Computed values

Compound, Case, Theory, Remark, Binding energy Eb of the molybdenum 3d5/2 level with respect to the Fermi energy after calibration to one experimental line [eV], Mo 3d5/2 CLS relative to the substrate component [eV]
pristine Mo(110), "surface Mo atom (bonded to H and 10 Mo, and to B of the adsorbate; 0.1 Å above the adsorbate-free surface's top heavy atom; one of 3 alike) beside the adsorbed product of the step BH3 → BH2* + H*, surface concentration Γ = 0.89 nm⁻²", PBEsol ΔSCF on r2SCAN+rVV10 geometries, "its lab check passed, but had no case like this; the product may have lower forms", 227.82, -0.08